Calculations on Cd3ZnSe2Te2 (No. 160) with DFT-PBEsol (remark: without LO-TO splitting) yield a highest phonon wavenumber at q = 0 (without LO–TO splitting) of 192 cm-1.

With DFT-PBEsol, we obtain for BeInAlTeSe3 (No. 1) an average distance between Te and its 3 nearest neighbours of 2.609 Å.

Calculations on SrNiTeO6 (P312) (+1.2% biaxial strain in the (0001) plane) with DFT-HSE06 yield a calculated lowest direct band-gap energy E_dir of 3.186 eV.

With DFT (LDA), we obtain for CsLiCl2 (P4/nmm) an atomic volume of 25.7 Å^3/atom.

With rev-vdW-DF2, we obtain for MoSeTe (No. 160) ((0001) biaxial strain, ε∥ = +3%, ε⊥ = 0) a mean nearest-neighbour (NN) spacing of 2.632 Å, a shortest Mo nearest-neighbour distance of 2.576 Å and a maximum first-shell Mo–neighbour separation r_max of 2.744 Å.

Calculations on GeSi3 (P2/m) (-1.5% biaxial strain in the (010) plane) with HISS yield an atomic volume of 20.0 Å^3/atom.

Calculations on TaMoZn4 (No. 216) with DFT-HSE06 yield a calculated VBM–CBM gap of 0.00 eV.

Calculations on zinc metasilicate (No. 155) with DFT-HSE06 yield a calculated lowest direct band-gap energy E_dir of 5.729 eV.

Calculations on BaPt2Au4 (No. 139) with DFT-r2SCAN yield a room-temperature resistivity of 28.9 μΩ·cm.

With SevenNet-l3i5 (machine-learned potential), we obtain for Ba2Mn2Ni2Sb3As (No. 5) an incompressibility of 50 GPa.

Calculations on Sr2IrGa (No. 160) with DFT-HSE06 yield an atomic volume of 33.0 Å^3/atom.

Calculations on Lu3As2Bi (No. 164) with DFT-HSE06 (remark: without LO-TO splitting) yield a highest phonon wavenumber at q = 0 (without LO–TO splitting) of 192 cm-1.